Calculated properties

Crystal	Symmetry	System	observed	Functional	Remark	Theoretical band gap [eV]
Kr	Fm-3m	-	Kr (solid): band gap = 11.6 eV (direct)	MN15-L	-	6.17
stannite-type CuMn2InSe4	I-42m	-	-	MS-PBEl	-	1.04
NpSb (neptunium antimonide)	P4/mmm	-	-	r²SCAN	doubtful: it relaxed to a cell whose proportions differ from the given one's by over 8%	0.00
Pb4SnSTe4	I4/mmm	-2.4% uniaxial strain along [001], other dimensions held	-	HSE	-	0.59